Task: estimate the DFT (r2SCAN) result for Gd3ZnO (space group Pm-3m).
Answer: elastic constant (C11) 156 GPa, elastic constant (C12) 41.5 GPa and elastic constant (C44) 42.7 GPa

Task: estimate the DFT (r2SCAN) result for Mn3Co4Si (space group I4/mmm).
Answer: shear modulus 127 GPa, Young's modulus 319 GPa, Poisson ratio 0.26, density 7.96 g/cm³, hydrostatic bulk modulus 220 GPa and universal anisotropy index 0.58

Task: estimate the DFT (r2SCAN) result for MnPd3Ga2 (space group P4/mmm).
Answer: nearest neighbours (Pd–Ga) 2.61 Å and nearest neighbours (Mn–Pd) 2.75 Å

Q: What does DFT (r2SCAN) give for Ca3CePu2N6 (space group C2/m)?
A: The nearest neighbours (Pu–N) is 2.36 Å, the nearest neighbours (Ce–N) is 2.40 Å and the nearest neighbours (Ca–N) is 2.55 Å.

Q: What does DFT (r2SCAN) give for MgIr2Si2 (space group P4/nmm)?
A: The permittivity at 633 nm (ε1) is -3.6 and the permittivity at 633 nm (ε2) is 26.

Task: estimate the DFT (r2SCAN) result for ScNbSi2O8 (space group I-4m2).
Answer: shear modulus 112 GPa, Young's modulus 288 GPa, Poisson ratio 0.29, density 4.29 g/cm³, hydrostatic bulk modulus 228 GPa and universal anisotropy index 0.74

Task: estimate the DFT (r2SCAN) result for Hf3NbC2As2 (space group P3m1).
Answer: bulk modulus 189 GPa

Task: estimate the DFT (r2SCAN) result for ScMgGa4 (space group Immm).
Answer: quadrupole coupling size (Mg) 7.20 MHz, highest NQR line (Mg) 2.12 MHz, field gradient Vzz (Ga) 4.23 ×10²¹ V/m², field gradient's asymmetry (Ga) 0.23, quadrupole coupling size (Ga) 17.5 MHz and highest NQR line (Ga) 8.82 MHz